First-principles data

Calculations on adsorbed atomic Si on the (100) surface of Cu in Fm-3m (unreconstructed, with the step along [011], on the vicinal (9 -1 1) surface with terraces 11.4 Å wide, one Si per 7.6 Å of step, with Si at the step, bonded to 2 Cu of the step's foot, 2 Cu of the terrace and 1 Cu of the step's edge) with DFT-PBEsol (remark: converged only to about 0.04 eV) yield a change in the work function from the clean surface's of 0.07 eV.

Calculations on a rearranged form of fluorinated α-Al2O3(1-102), with terminal F and bridging F, after adsorbing 1.6 HF per nm² (1.22 nm² cell) with HSE06//r2SCAN+rVV10 (remark: a rebuilt layer, which a real surface needn't reach) yield a shift of the vacuum level from the unmodified surface (against the potential deep in the slab) of 0.68 eV.

Calculations on Zn incorporated on the Ga sublattice paired with a Li interstitial in beta-Ga2O3 (charge 0, on the Ga site with 6 O at 1.94 to 2.07 Å, atom: Li with 4 O at 1.81 to 2.11 Å, 1 Zn at 2.25 Å and 1 Ga at 2.33 Å, part of the defect) with DFT (r2SCAN) yield a Bader charge of Li (ground state) of 0.82 e.

With optB88-vdW on rev-vdW-DF2 geometries, we obtain for an ordered monolayer of the carboxylic acid C5H10O2 (R-COOH → RCOO* + H*, R = butyl, H* on a surface anion) on unpassivated (110) face of rutile-structured SnO2 (remark: not checked against measurements; sensitive to the slab's thickness; a small difference, which magnifies errors) a reaction energy per added molecule (on going from 2.33 to 3.11 per nm², negative if favourable) of -2.3 eV.

Calculations on the reaction Si-C + HCl → Si-Cl + H-C of one molecule with one Si-C bond in amorphous SiOCN with 11 at.% H (Si40O40N18C10H14 model) (at one 1.98 Å bond picked for a low transition state, with the attacked Si bonded to 3 O and 1 C, and the leaving C to 2 H and 2 Si at angles of 101°, 102° and 140° to the bond) with rev-vdW-DF2 on r2SCAN+rVV10 geometries (remark: barely checked against measurements; the glass is a bond-switching model; probably about 0.2 eV too low, to judge by coupled cluster on molecules; a higher saddle may lie on the way) yield an activation barrier (from the molecule's lowest state beside the bond) of 0.86 eV.

With ωB97X-D3(BJ), we obtain for the vapor-phase ligand metathesis of TiHBr3 with SiH4 giving TiH2Br2 and SiH3Br a Ti-H distance (new bond in the first product) of 1.67 Å, a Ti-H Mayer bond order (new bond in the first product) of 0.97, a Hirshfeld charge on the Ti in the first product of 0.41 e, a Si-Br distance (new bond in the second product) of 2.21 Å, a Si-Br Mayer bond order (new bond in the second product) of 1.13 and a Hirshfeld charge on the Si in the second product of 0.31 e.

Calculations on interstitial N next to a vacancy of Si in HfSi2 in Cmcm (vacancy on the 4c Si site whose nearest neighbor is Si at 2.58 Å, in a hole beside the vacant site) with RPBE (remark: not checked against measurements) yield a formation energy relative to that of off-center N on Si's site, at the 4c Si site whose nearest neighbor is Si at 2.58 Å of -0.13 eV, a formation energy relative to that of N's most stable site (extreme Hf-rich limit, where a native defect costs no energy) of 1.03 eV, a formation energy relative to that of N's most stable site (extreme Si-rich limit, where a native defect costs no energy) of 2.31 eV and a formation energy relative to that of N's most stable site (chemical potentials midway between their two extremes) of 1.03 eV.

With rev-vdW-DF2//r2SCAN+rVV10, we obtain for the reaction N(surface) + 3 HF(g) → 3 F(surface) + NH3(g) on AlN(10-10) with one F on each top Al and one H on each top N, after 3.2 N per nm² are each replaced by 3 F (0.93 nm² cell) (remark: not checked against measurements; a rebuilt layer, which a real surface needn't reach) a mean reaction energy (from zero up to this coverage) of -2.84 eV and a mean reaction energy (from 2.2 per nm² up to this coverage) of -3.16 eV.